Crystal; Method; Remark; Result
film of Nb6C5 on 4H-SiC(000-1); r2SCAN with HSE06 band edges; this method failed its lab check; "n-type Schottky barrier height 0.61 eV; p-type Schottky barrier height 2.52 eV"
C2/m MgV2O6(001) on a P3221 SiO2(01-11) substrate; r2SCAN+rVV10 with HSE06 band edges; -; "ΔEv (film relative to the substrate) 0.43 eV; ΔEc (film relative to the substrate) -3.45 eV"